Calculated properties

Task: estimate the LAK on r²SCAN geometries result for an O atom (bonded to 3 Ga; 3.82 Å from the defect) at interstitial H (charge +1; as a hydroxyl; nearest metals Ga at 2.4 Å, Ga at 2.5 Å, Ga at 2.7 Å, Ga at 3.0 Å and Ga at 3.5 Å) in amorphous Ga2O3 (remark: such values missed their lab check; a learned potential made the glass; includes a lasting rearrangement of the glass).
Answer: quadrupole coupling C_Q of ¹⁷O 3.21 MHz

Q: What does LAK on r²SCAN geometries give for an O atom (bonded to 3 Ga; 3.12 Å from the defect) at an O vacancy (charge +2; the missing O was bonded to 1 In, 1 Ga and 1 Zn; nearest metals Zn at 2.2 Å, In at 2.4 Å, Ga at 2.7 Å, Ga at 3.2 Å and Ga at 3.8 Å) in a-InGaZnO (In:Ga:Zn = 1:4:1) (remark: such values missed their lab check; a learned potential made the glass)?
A: The quadrupole coupling C_Q of ¹⁷O is 4.90 MHz.

Q: What does HSE06 on r²SCAN geometries give for an O atom (bonded to 1 In and 2 Ga; to 2 In and 2 Ga without the defect; 2.75 Å from the defect) at interstitial H (charge +1; as a hydroxyl; nearest metals In at 2.4 Å, In at 2.4 Å, In at 3.0 Å, Ga at 3.1 Å and Ga at 3.1 Å) in amorphous oxide of In and Ga in the atomic ratio 2:1 (remark: such values missed their lab check; a learned potential made the glass)?
A: The quadrupole coupling C_Q of ¹⁷O is 4.93 MHz.

Q: What does LAK on r²SCAN geometries give for an O atom (bonded to 2 In and 1 Zn; 3.28 Å from the defect) at an O vacancy holding one H (charge +1; as H on metal; the missing O was bonded to 2 In and 2 Zn; nearest metals Zn at 1.9 Å, Zn at 1.9 Å, In at 2.1 Å, In at 2.5 Å and Zn at 3.7 Å) in a-InGaZnO (In:Ga:Zn = 3:1:1) (remark: such values missed their lab check; a learned potential made the glass)?
A: The quadrupole coupling C_Q of ¹⁷O is 3.25 MHz.

Task: estimate the HSE06 on r²SCAN geometries result for an O atom (bonded to 1 In, 1 Ga and 1 Zn; 2.90 Å from the defect) at an O vacancy (charge 0; the missing O was bonded to 1 In, 1 Ga and 2 Zn; nearest metals Zn at 1.6 Å, Zn at 1.7 Å, In at 2.2 Å, Ga at 2.4 Å and Zn at 2.8 Å) in a-InGaZnO (In:Ga:Zn = 1:3:6) (remark: such values missed their lab check; a learned potential made the glass).
Answer: quadrupole coupling C_Q of ¹⁷O 5.67 MHz

Q: What does DFT (r2SCAN) give for an O atom (bonded to 3 Ga; 3.76 Å from the defect) at interstitial H (charge -1; as H on metal; nearest metals Ga at 1.5 Å, In at 2.5 Å, Ga at 2.8 Å, Ga at 2.9 Å and Ga at 3.2 Å) in amorphous oxide of In and Ga in the atomic ratio 1:5 (remark: such values missed their lab check; a learned potential made the glass; usually not the lowest form at this charge)?
A: The quadrupole coupling C_Q of ¹⁷O is 3.46 MHz and the field-gradient asymmetry η is 0.77.

Task: estimate the HSE06 on r²SCAN geometries result for an O atom (bonded to 2 Ga and 1 Zn; 3.53 Å from the defect) at interstitial H (charge -1; as a hydroxyl; nearest metals Ga at 2.4 Å, Zn at 2.6 Å, Zn at 2.7 Å, Zn at 3.1 Å and Ga at 3.2 Å) in amorphous Ga-Zn oxide (Ga:Zn = 2:1) (remark: such values missed their lab check; a learned potential made the glass; metals trap two of the electrons).
Answer: quadrupole coupling C_Q of ¹⁷O 6.18 MHz

Q: What does DFT (r2SCAN) give for an O atom (bonded to 2 In and 1 Ga; 2.82 Å from the defect) at an O vacancy holding one H (charge +1; as H on metal; the missing O was bonded to 2 In and 2 Ga; nearest metals Ga at 1.8 Å, Ga at 2.1 Å, In at 2.5 Å, In at 2.6 Å and In at 3.6 Å) in a-InGaZnO (In:Ga:Zn = 3:2:1) (remark: such values missed their lab check; a learned potential made the glass)?
A: The quadrupole coupling C_Q of ¹⁷O is 6.14 MHz and the field-gradient asymmetry η is 0.24.

Task: estimate the HSE06 on r²SCAN geometries result for an O atom (neighbours Ga at 1.84 Å (which has 4 O), Ga at 1.94 Å (3 O), Ga at 1.98 Å (3 O); 2.49 Å from the defect) at an O vacancy with one H 2.0 Å away (charge -1; as H on metal; the missing O was bonded to 3 Ga; the metals nearest to the vacant site are Ga at 1.2 Å, Ga at 1.5 Å, Ga at 2.9 Å, Ga at 3.3 Å and Ga at 3.5 Å) in amorphous oxide of Ga and Zn in the atomic ratio 5:1 (remark: such values missed their lab check; a learned potential made the glass; metals trap two of the electrons; includes a lasting rearrangement of the glass).
Answer: quadrupole coupling C_Q of ¹⁷O 6.07 MHz and field-gradient asymmetry η 0.48

Q: What does DFT (r2SCAN) give for an O atom (bonded to 3 Ga; 2.89 Å from the defect) at an O vacancy holding two H (charge +2; as one H on metal and a hydroxyl; the missing O was bonded to 3 Ga; nearest metals Ga at 2.0 Å, Ga at 2.1 Å, Ga at 2.3 Å, Ga at 2.8 Å and Ga at 3.1 Å) in amorphous In-Ga oxide (In:Ga = 1:2) (remark: such values missed their lab check; a learned potential made the glass)?
A: The quadrupole coupling C_Q of ¹⁷O is 5.79 MHz and the field-gradient asymmetry η is 0.16.

Task: estimate the DFT (r2SCAN) result for an O atom (bonded to 2 In and 1 Ga at 1.90 to 2.10 Å) in a-InGaZnO (In:Ga:Zn = 2:1:3) (defect-free, quenched sample 6) (remark: such values missed their lab check; a learned potential made the glass).
Answer: quadrupole coupling C_Q of ¹⁷O 5.18 MHz and field-gradient asymmetry η 0.71

Q: What does LAK on r²SCAN geometries give for an O atom (neighbours Ga at 1.89 Å (which has 4 O), In at 2.21 Å (4 O), In at 2.30 Å (6 O), In at 2.35 Å (4 O); 2.48 Å from the defect) at an O vacancy holding two H (charge 0; as two H on metals; the missing O was bonded to 1 In and 2 Ga; nearest metals Ga at 2.0 Å, In at 2.1 Å, Ga at 2.5 Å, In at 3.0 Å and Ga at 3.4 Å) in a-InGaZnO (In:Ga:Zn = 2:3:1) (remark: such values missed their lab check; a learned potential made the glass)?
A: The quadrupole coupling C_Q of ¹⁷O is -1.82 MHz and the field-gradient asymmetry η is 0.76.